Calculated properties

interstitial O near the interface of amorphous SiO2 on amorphous InGaZnO4, 1.1 Å into the amorphous InGaZnO4 from interface 2, bonded to 3 In at charge +2, bonded to 1 Ga + 2 Zn at charge -2 | r²SCAN (remark: one site in one model; the glass itself may hold the carrier; the defect moves or rebonds away from this site; the same calculation in HSE06 missed its lab check) | +1/0 CTL referenced to the VBM of amorphous InGaZnO₄ 0.28 eV